Formula  System  Theory  Remark  Result
W(OH)F₄/W(110) adsorption system  -  RPBE//rev-vdW-DF2  the same calculation in rev-vdW-DF2 missed its lab check  formation energy relative to W(s), HF(g), H₂O(g) and H₂(g) -3.30 eV
CH3NHC adsorbed on Ru(0001)  -  RPBE//rev-vdW-DF2  the same calculation in rev-vdW-DF2 missed its lab check  energy of formation from CH₄(g), NH₃(g) and H₂(g) 2.31 eV
Cp adsorbed on Ni/Si-terminated NiSi(111)  -  optB88-vdW//rev-vdW-DF2  the same calculation in rev-vdW-DF2 missed its lab check  formation energy relative to CH₄(g) and H₂(g) 4.32 eV
interstitial O in amorphous In-Ga-Zn-O with an In:Ga:Zn atomic ratio of 1:1:2  at a site where it rests at charge 0 as a peroxide ion, with O bonded to Ga at 1.94 Å, Zn at 1.98 Å, Zn at 2.24 Å, and O bonded to Zn at 2.09 Å, Zn at 2.22 Å, Fermi level at the conduction band minimum, against ½O2  HSE06  a learned potential made the glass; not checked against measurements, and a related check on crystals missed; a single hole may be bound too weakly; one site in one model  defect formation energy E^f[X^q] for q = -1 0.17 eV
AlHI/Mo(110) adsorption system  -  rev-vdW-DF2  this method missed its lab check; an adsorbate has partly split; some starts fell apart, so it may be short-lived  formation energy from bulk Al and gaseous HI -3.17 eV
N(CH₃)₂ on the Al-terminated (110) surface of Al₃Ti  -  r2SCAN+rVV10//rev-vdW-DF2  the same calculation in rev-vdW-DF2 missed its lab check  energy of formation from CH₄(g), NH₃(g) and H₂(g) 0.95 eV
interstitial O in amorphous InGaZnO4 (cooled at 270 K/ps)  at a site where it rests at charge 0 as a peroxide ion, with O bonded to Ga at 1.84 Å, Zn at 2.01 Å, and O bonded to In at 2.13 Å, Fermi level at the conduction band minimum, against ½O2  HSE06  a learned potential made the glass; not checked against measurements, and a related check on crystals missed; one site in one model  defect formation energy E^f[X^q] for q = 0 1.08 eV; defect formation energy E^f[X^q] for q = -2 -0.90 eV
Zr(CH3NCH2)(N(CH3)2)3 adsorbed on Si-terminated ZrSi2(021) (axes c < a < b)  -  rev-vdW-DF2  this method missed its lab check  formation energy relative to Zr(s), CH₄(g), NH₃(g) and H₂(g) 3.35 eV
Rh(acac)2 on Rh(111)  acac: acetylacetonate  r2SCAN+rVV10//rev-vdW-DF2  the same calculation in rev-vdW-DF2 missed its lab check; the slab's lower magnetic state isn't used  formation energy relative to Rh(s), CH₄(g), H₂O(g) and H₂(g) 9.40 eV
CH₃C/Ir(211) adsorption system  -  RPBE//rev-vdW-DF2  the same calculation in rev-vdW-DF2 missed its lab check  formation energy relative to CH₄(g) and H₂(g) 1.37 eV
TiCl₂ on the Si/Ti-terminated C54 TiSi₂(131) surface (a < b < c setting)  -  rev-vdW-DF2  this method missed its lab check  energy of formation from Ti(s), HCl(g) and H₂(g) -5.23 eV
adsorbed PH on the Ni-terminated (100) surface of δ-Ni₂Si (axis convention b < a < c)  -  optB88-vdW//rev-vdW-DF2  the same calculation in rev-vdW-DF2 missed its lab check  formation energy relative to PH₃(g) and H₂(g) -1.15 eV
substitutional N on the O site in amorphous In-Ga-O (In:Ga = 1:1)  at an O site originally bonded to Ga at 1.81 Å, In at 2.05 Å, In at 2.21 Å, Fermi level at the conduction band minimum, against ½N2 and ½O2  r²SCAN  a learned potential made the glass; not checked against measurements, and a related check on crystals missed; one site in one model  defect formation energy E^f[X^q] for q = +1 5.39 eV; defect formation energy E^f[X^q] for q = -1 4.17 eV
Ta(CH₃O)₃ on the Al-terminated (110) surface of Al₃Ta  -  RPBE//rev-vdW-DF2  the same calculation in rev-vdW-DF2 missed its lab check  formation energy relative to Ta(s), CH₄(g), H₂O(g) and H₂(g) 1.64 eV
intact N₂ molecule in the interstitial space of amorphous In–Ga–Zn oxide (In/Ga/Zn = 1/2/1)  at a site beside a void where it rests at charge 0 as an N2 molecule, with N bonded to no metal, and N bonded to no metal, Fermi level at the conduction band minimum, against N2 gas  r²SCAN  a learned potential made the glass; not checked against measurements; without dispersion; one site in one model  defect formation energy E^f[X^q] for q = 0 0.70 eV
CHNH/PtSi(011), Si-terminated, axes b < a < c  -  RPBE//rev-vdW-DF2  the same calculation in rev-vdW-DF2 missed its lab check  energy of formation from CH₄(g), NH₃(g) and H₂(g) 2.07 eV
SiBr₂N(CH₃)₂ adsorbate on the silicon-terminated (112) face of tetragonal-phase WSi₂  -  optB88-vdW//rev-vdW-DF2  the same calculation in rev-vdW-DF2 missed its lab check  formation energy w.r.t. CH₄(g), NH₃(g), SiH₄(g), HBr(g) and H₂(g) -2.10 eV
Ir(acac)2 adsorbed on Si-terminated IrSi(011) (axes b < a < c)  acac: acetylacetonate  optB88-vdW//rev-vdW-DF2  the same calculation in rev-vdW-DF2 missed its lab check  formation energy relative to Ir(s), CH₄(g), H₂O(g) and H₂(g) 8.00 eV
CH₃C(CH)OH on the Al-terminated (100) surface of RuAl  -  rev-vdW-DF2  this method missed its lab check; some starts fell apart, so it may be short-lived  energy of formation from CH₄(g), H₂O(g) and H₂(g) 2.56 eV